Calculated properties

| compound | symmetry | theory | result |
|---|---|---|---|
| ScAgSn2 | P4/mmm | PET-OMAD-S (machine-learned potential) | polycrystalline shear modulus in the Voigt-Reuss-Hill approximation 27.71 GPa; E_VRH 74.28 GPa; elastic stiffness constant C11 103.4 GPa; elastic stiffness constant C12 74.28 GPa; elastic stiffness constant C13 53.16 GPa; elastic stiffness constant C33 130.5 GPa |
| La2NiPtBi2 | P-4m2 | r²SCAN | density 9.897 g/cm3; average nearest-neighbor distance 2.939 Å; average nearest-neighbor distance around Ni (CN = 8) 2.933 Å; average nearest-neighbor distance around Pt (CN = 8) 2.983 Å |